Calculated properties

When Ca₃Rh₂Zn₄ [No. 12] is calculated with r2SCAN meta-GGA (remark: metallic, and in good metals electrons carry most of the heat), the Pugh ratio (K/G) is 2.19, the longitudinal speed of sound is 4.12 km s⁻¹, the transverse speed of sound is 2.19 km s⁻¹, the vm is 2.45 km s⁻¹, the TD is 267 K and the minimum phonon thermal conductivity is 0.64 W m⁻¹ K⁻¹.

When Sc₅Mg₂Ni₂Rh [No. 127] is calculated with r2SCAN meta-GGA (remark: metallic, and in good metals electrons carry most of the heat), the Pugh ratio (K/G) is 2.68, the longitudinal speed of sound is 5.47 km s⁻¹, the transverse speed of sound is 2.73 km s⁻¹, the vm is 3.06 km s⁻¹, the TD is 340 K and the minimum phonon thermal conductivity is 0.85 W m⁻¹ K⁻¹.

We ran r2SCAN meta-GGA on Hf4AuC2Bi [P-6m2] (remark: metallic, and in good metals electrons carry most of the heat) and found that its Pugh ratio (K/G) is 2.47, its longitudinal speed of sound is 4.11 km s⁻¹, its transverse speed of sound is 2.11 km s⁻¹, its vm is 2.36 km s⁻¹, its TD is 272 K and its minimum phonon thermal conductivity is 0.70 W m⁻¹ K⁻¹.

We ran r2SCAN meta-GGA on Ba₂LaNbO₆ [No. 12] and found that its Pugh ratio (K/G) is 2.93, its longitudinal speed of sound is 5.52 km s⁻¹, its transverse speed of sound is 2.68 km s⁻¹, its vm is 3.01 km s⁻¹, its TD is 354 K and its minimum phonon thermal conductivity is 0.95 W m⁻¹ K⁻¹.

When LaMg₂Ni₂ [No. 139] is calculated with r2SCAN meta-GGA (remark: metallic, and in good metals electrons carry most of the heat), the Pugh ratio (K/G) is 3.46, the longitudinal speed of sound is 4.23 km s⁻¹, the transverse speed of sound is 1.93 km s⁻¹, the vm is 2.18 km s⁻¹, the TD is 241 K and the minimum phonon thermal conductivity is 0.62 W m⁻¹ K⁻¹.

We ran r2SCAN meta-GGA on Sc2Zn3Al3 [Amm2] (remark: metallic, and in good metals electrons carry most of the heat) and found that its Pugh ratio (K/G) is 2.03, its longitudinal speed of sound is 5.64 km s⁻¹, its transverse speed of sound is 3.07 km s⁻¹, its vm is 3.43 km s⁻¹, its TD is 400 K and its minimum phonon thermal conductivity is 1.0 W m⁻¹ K⁻¹.

When Y12Co6Cu [Im-3] is calculated with r2SCAN meta-GGA (remark: metallic, and in good metals electrons carry most of the heat), the Pugh ratio (K/G) is 2.02, the longitudinal speed of sound is 3.89 km s⁻¹, the transverse speed of sound is 2.12 km s⁻¹, the vm is 2.37 km s⁻¹, the TD is 246 K and the minimum phonon thermal conductivity is 0.55 W m⁻¹ K⁻¹.

When C₄H₆O₄ [No. 14] is calculated with r2SCAN+rVV10, the Pugh ratio (K/G) is 1.84, the longitudinal speed of sound is 4.93 km s⁻¹, the transverse speed of sound is 2.77 km s⁻¹, the vm is 3.08 km s⁻¹, the TD is 458 K and the minimum phonon thermal conductivity is 1.5 W m⁻¹ K⁻¹.

When ordered inverse spinel zinc orthotitanate is calculated with r2SCAN meta-GGA, the Pugh ratio (K/G) is 2.73, the longitudinal speed of sound is 7.07 km s⁻¹, the transverse speed of sound is 3.50 km s⁻¹, the vm is 3.93 km s⁻¹, the TD is 530 K and the minimum phonon thermal conductivity is 1.6 W m⁻¹ K⁻¹.

When Y₃Zn₂Al₄ [No. 12] is calculated with r2SCAN meta-GGA (remark: metallic, and in good metals electrons carry most of the heat), the Pugh ratio (K/G) is 1.24, the longitudinal speed of sound is 5.97 km s⁻¹, the transverse speed of sound is 3.72 km s⁻¹, the vm is 4.10 km s⁻¹, the TD is 444 K and the minimum phonon thermal conductivity is 0.99 W m⁻¹ K⁻¹.

We ran r2SCAN meta-GGA on BaAgGa₂Si [No. 44] (remark: metallic, and in good metals electrons carry most of the heat) and found that its Pugh ratio (K/G) is 1.71, its longitudinal speed of sound is 4.16 km s⁻¹, its transverse speed of sound is 2.39 km s⁻¹, its vm is 2.65 km s⁻¹, its TD is 281 K and its minimum phonon thermal conductivity is 0.63 W m⁻¹ K⁻¹.

When NiTeSe₂ [No. 166] is calculated with r2SCAN meta-GGA (remark: metallic, and in good metals electrons carry most of the heat), the Pugh ratio (K/G) is 6.74, the longitudinal speed of sound is 3.64 km s⁻¹, the transverse speed of sound is 1.28 km s⁻¹, the vm is 1.45 km s⁻¹, the TD is 153 K and the minimum phonon thermal conductivity is 0.43 W m⁻¹ K⁻¹.

We ran r2SCAN meta-GGA on SrRh₂Ga₂ [No. 70] (remark: metallic, and in good metals electrons carry most of the heat) and found that its Pugh ratio (K/G) is 2.59, its longitudinal speed of sound is 4.31 km s⁻¹, its transverse speed of sound is 2.18 km s⁻¹, its vm is 2.44 km s⁻¹, its TD is 266 K and its minimum phonon thermal conductivity is 0.65 W m⁻¹ K⁻¹.

We ran r2SCAN meta-GGA on InAl₈ [No. 139] (remark: metallic, and in good metals electrons carry most of the heat) and found that its Pugh ratio (K/G) is 2.93, its longitudinal speed of sound is 5.79 km s⁻¹, its transverse speed of sound is 2.80 km s⁻¹, its vm is 3.15 km s⁻¹, its TD is 365 K and its minimum phonon thermal conductivity is 0.96 W m⁻¹ K⁻¹.

When La₂PdAgGe₂ [No. 187] is calculated with r2SCAN meta-GGA (remark: metallic, and in good metals electrons carry most of the heat), the Pugh ratio (K/G) is 2.41, the longitudinal speed of sound is 4.17 km s⁻¹, the transverse speed of sound is 2.15 km s⁻¹, the vm is 2.41 km s⁻¹, the TD is 250 K and the minimum phonon thermal conductivity is 0.57 W m⁻¹ K⁻¹.

When Ca2SnSe4 [Cmmm] is calculated with r2SCAN+rVV10, the Pugh ratio (K/G) is 1.55, the longitudinal speed of sound is 4.13 km s⁻¹, the transverse speed of sound is 2.43 km s⁻¹, the vm is 2.70 km s⁻¹, the TD is 264 K and the minimum phonon thermal conductivity is 0.54 W m⁻¹ K⁻¹.

We ran r2SCAN+rVV10 on Sr₂MnGeSe₅ [No. 36] (remark: metallic, and in good metals electrons carry most of the heat) and found that its Pugh ratio (K/G) is 1.92, its longitudinal speed of sound is 3.83 km s⁻¹, its transverse speed of sound is 2.12 km s⁻¹, its vm is 2.37 km s⁻¹, its TD is 238 K and its minimum phonon thermal conductivity is 0.52 W m⁻¹ K⁻¹.

We ran r2SCAN meta-GGA on SrCa12 [I4/mmm] (remark: metallic, and in good metals electrons carry most of the heat) and found that its Pugh ratio (K/G) is 2.13, its longitudinal speed of sound is 4.07 km s⁻¹, its transverse speed of sound is 2.19 km s⁻¹, its vm is 2.44 km s⁻¹, its TD is 203 K and its minimum phonon thermal conductivity is 0.36 W m⁻¹ K⁻¹.

We ran r2SCAN+rVV10 on C₅H₆O₄Zn [No. 13] and found that its Pugh ratio (K/G) is 2.28, its longitudinal speed of sound is 3.79 km s⁻¹, its transverse speed of sound is 2.00 km s⁻¹, its vm is 2.23 km s⁻¹, its TD is 318 K and its minimum phonon thermal conductivity is 0.99 W m⁻¹ K⁻¹.

We ran r2SCAN meta-GGA on CrRuIr6 [P4/mmm] (remark: metallic, and in good metals electrons carry most of the heat) and found that its Pugh ratio (K/G) is 1.47, its longitudinal speed of sound is 5.74 km s⁻¹, its transverse speed of sound is 3.43 km s⁻¹, its vm is 3.79 km s⁻¹, its TD is 469 K and its minimum phonon thermal conductivity is 1.2 W m⁻¹ K⁻¹.

When Hg₂As₃Br [No. 15] is calculated with r2SCAN+rVV10, the Pugh ratio (K/G) is 2.34, the longitudinal speed of sound is 3.11 km s⁻¹, the transverse speed of sound is 1.62 km s⁻¹, the vm is 1.81 km s⁻¹, the TD is 184 K and the minimum phonon thermal conductivity is 0.41 W m⁻¹ K⁻¹.

When Ni₃P₂S₈ [No. 164] is calculated with r2SCAN+rVV10, the Pugh ratio (K/G) is 1.83, the longitudinal speed of sound is 3.63 km s⁻¹, the transverse speed of sound is 2.04 km s⁻¹, the vm is 2.27 km s⁻¹, the TD is 246 K and the minimum phonon thermal conductivity is 0.57 W m⁻¹ K⁻¹.

When YVF5 [C2/c] is calculated with r2SCAN+U, the Pugh ratio (K/G) is 2.68, the longitudinal speed of sound is 6.17 km s⁻¹, the transverse speed of sound is 3.08 km s⁻¹, the vm is 3.45 km s⁻¹, the TD is 416 K and the minimum phonon thermal conductivity is 1.1 W m⁻¹ K⁻¹.

We ran r2SCAN meta-GGA on La₂MgCo₂ [No. 65] (remark: metallic, and in good metals electrons carry most of the heat) and found that its Pugh ratio (K/G) is 2.10, its longitudinal speed of sound is 3.56 km s⁻¹, its transverse speed of sound is 1.92 km s⁻¹, its vm is 2.14 km s⁻¹, its TD is 219 K and its minimum phonon thermal conductivity is 0.49 W m⁻¹ K⁻¹.